{"compound": "tetragonal Ta₈Cr", "space_group": "#139", "system": "(110) surface, 20.6 Å film", "method": "MACE-MPA-0 (machine-learned potential)", "surface energy [J/m2]": 2.30}
{"compound": "tetragonal BaSr₂AlO", "space_group": "#123", "method": "r2SCAN", "remark": "doubtful: the cell and its end members may not have kept one structure", "energy of mixing from Ba3AlO and Sr3AlO in the Pm-3m structure [meV/atom]": 17.13}
{"compound": "SrAu₂Ga₂Sn", "system": "film, in (112̄0) orientation,, about 9 Å thick", "method": "PBEsol", "density of states within about 0.2 eV of the Fermi level [states/eV per atom]": 0.434}
{"compound": "roterbärite (CuPdBiSe₃)", "system": "(010) surface, 7.9 Å film", "method": "rMS-RPBEl", "remark": "doubtful: it includes the strain energy of another functional's geometry", "surface energy [J/m2]": 0.38}